First-principles data

According to r2SCAN, La3MgAl2 intermetallic in P4/mmm has a current spin polarization (I_maj − I_min)/(I_maj + I_min) of 0.00 %, a minimum plasma energy ħω_p over all directions of 2.52 eV, a ħω_p (largest principal component) of 3.06 eV, a ρλ product of 26.1 10⁻¹⁶ Ω m², a (ρλ)_min (best transport axis) of 19.3 10⁻¹⁶ Ω m² and a resistivity times electron mean free path along the axis where the product is largest of 31.5 10⁻¹⁶ Ω m². At the r2SCAN level, the (100) surface of HfTa3C4 in Pm-3m shows a specific surface energy of 1.71 J/m².